Computed values

Compound	Case	Theory	Remark	Adsorption energy before reaction (negative if bound) [eV]	Reaction energy (from the separated reactants to the product) [eV]
otherwise H-covered Si(001) with a (2×1) reconstruction	reaction PCl3(g) → PCl2* + Cl* (dissociative adsorption) at neighbouring atoms of two dimers in one row (bare Si and bare Si), cell cross-section 2.36 nm² parallel to the surface	r²SCAN+rVV10	not checked against measurements	-1.12	-3.30